First-principles data

formula & theory & result \\
\hline
F-43m ZnTe(110) on F-43m TiPtGe(110) & r²SCAN+rVV10 with HSE06 band edges & VBO (ZnTe relative to TiPtGe) -0.87 eV; CBO (ZnTe relative to TiPtGe) -0.34 eV \\
F-43m GaP(110) on R-3c AlF3(10-14) & r²SCAN+rVV10 with HSE06 band edges & VBO (GaP relative to AlF3) 6.74 eV; CBO (GaP relative to AlF3) -1.79 eV \\